{"compound": "Ag2CdPb", "space_group": "Fm-3m", "method": "PET-OMat-S (machine-learned potential)", "elastic modulus C11 [GPa]": 54.26, "elastic modulus C12 [GPa]": 55.36, "elastic modulus C44 [GPa]": 9.99}
{"compound": "AgCuMn2As2", "space_group": "Pmm2", "method": "LDA", "remark": "doubtful: it includes the strain energy of another functional's geometry", "formation energy [eV/atom]": 0.17}